{"formula": "orthorhombic ZrTiAs2Te2", "sg": "Imm2", "case": "neutral Ti monovacancy (V_Ti), supercell of 30 atoms", "xc": "OFR2", "density of states within about 0.4 eV of the Fermi level [states/eV per atom]": 0.408}